At the PBEsol level, Lu₂S₂Te in Immm shows a bulk modulus B of 51 GPa.

According to vdW-DF2, GaB₂N₂P in I4̄m2 has a bulk modulus B of 179 GPa.

At the r2SCAN level, AuVO3 in Cm shows a bulk modulus B of 68 GPa.

According to MACE-MPA-0 (machine-learned potential), Ta₃N₂S in P6₃/mmc has a bulk modulus B of 316 GPa.

According to r2SCAN, InAlPSb in P222₁ has a bulk modulus B of 61 GPa.

According to PBEsol, BaZnS2 in R-3m has a bulk modulus B of 29 GPa.

According to PBEsol, CaWO4 in I41/amd has a bulk modulus B of 79 GPa. As measured, CaWO4 (I41/a) has a bulk modulus of 78 GPa.

At the PBEsol level, Ag₅InGe in P4/mmm shows a bulk modulus B of 97 GPa.

According to PBEsol, CuIn₃P₂S₂ in P4̄m2 has a bulk modulus B of 70 GPa.

According to PBEsol, CdGa₄Sb₄Se in R3m has a bulk modulus B of 51 GPa.

According to PBEsol, LaYFe₂Ge₂Si₄ in Amm2 has a bulk modulus B of 121 GPa.

At the PET-MAD-S 1.6 (machine-learned potential) level, LaYPtRh in Amm2 shows a bulk modulus B of 75 GPa.